Calculated properties

HSE06//r²SCAN+rVV10 predicts that the reaction H(surface) + HBr(g) → Br(surface) + H2(g) on Si(110):H, one H on each top Si atom, after substituting Br for 2.4 H per nm² (surface unit cell of 1.25 nm²) (remark: r2SCAN+rVV10 missed its lab check on metals) has an integral reaction energy at this coverage, averaged from zero coverage of -0.64 eV and a coverage-averaged reaction energy, 0.8 nm⁻² → this coverage of -0.64 eV.